First-principles data

Calculations on Ba5Sr3Au4 [Cm] with PBEsol yield a formation energy from the elements of -0.47 eV per atom.
Calculations on K2NiF4-type MgRb₂F₄ [I4/mmm, no. 139] (+1% uniaxial deformation along [100]) with AM05 yield a strain energy of 0.215 meV atom⁻¹ and an axial stress under uniaxial loading (tensile positive) of 0.624 GPa.
Calculations on half-Heusler TiPtGe [F-43m] (+1.5% uniaxial strain along [110]) with r2SCAN+D3(BJ)-ATM yield a lowest ω_opt(Γ) (< 0 if imaginary) of 194.1 cm-1, a mean electronic dielectric constant ε∞ of 17.45 and a directionally averaged long-wavelength refractive index of 4.178.
Calculations on CuMgP [P6₃mc, no. 186] with PBEsol yield a lowest ω_opt(Γ) (< 0 if imaginary) of 113.8 cm-1.
Calculations on ZnNi₂Au [I4̄m2, no. 119] with MACE-MPA-0 (machine-learned potential) yield a C44 of 67.20 GPa, a Poisson's ratio (Voigt–Reuss–Hill average) of 0.355, a polycrystalline longitudinal sound velocity of 4.235 km s⁻¹, a transverse acoustic velocity vT in polycrystalline form of 2.006 km s⁻¹ and a ΘD (elastic) of 284.0 K.
Calculations on SnAgSc [Imm2, no. 44] (constrained to the ScAgGa lattice) with PBEsol yield a calculated energy band gap of 0.00 eV.
Calculations on Pd₇Ca [Fm3̄m, no. 225] with SevenNet-l3i5 (machine-learned potential) (remark: without LO-TO splitting) yield a highest Γ-point phonon frequency of 240 cm-1.
Calculations on Zr₂HfY [P4/mmm, no. 123] with HSE06 yield a calculated energy band gap of 0.00 eV.
Calculations on Al₂ZnHf [P4/mmm, no. 123] with PBEsol yield a formation energy from the elements of -0.40 eV per atom.
Calculations on Ga₂InNAs₂ [Imm2, no. 44] with LDA yield an electronic DOS in a window of about ±0.2 eV centered on the Fermi energy of 0.088 states/eV per atom.
Calculations on ZrLi₂K₂Te₄ [C222, no. 21] with r2SCAN yield a low-frequency dielectric constant of 10.6.
With LDA, we obtain for RbBrF₂ [P6₃/mmc, no. 194] (shear strain of +1.5% between the [0001] and [11̄00] directions) a strain energy of -0.040 meV atom⁻¹ and a shear stress of -0.041 GPa.
With PBEsol, we obtain for AlInCaCl₄F₂ [C2, no. 5] a formation energy from the elements of -2.22 eV per atom.
Calculations on monoclinic MoZnO₄ (-1.5% uniaxial deformation along [001]) with HSE06 yield a lowest ω_opt(Γ) (< 0 if imaginary) of 80.66 cm-1.
Calculations on Mn2Fe2PdPt [P2/m] with PBEsol+SOC (remark: not the ground state) yield an electronic DOS in a window of about ±0.2 eV centered on the Fermi energy of 0.944 states/eV per atom, a max. atomic spin moment ms of 3.385 μB and a largest orbital moment magnitude on any atom of 0.055 μB.
With LDA, we obtain for Hf4AlPb [I422] (remark: without LO-TO splitting) a highest Γ-point phonon frequency of 381 cm-1.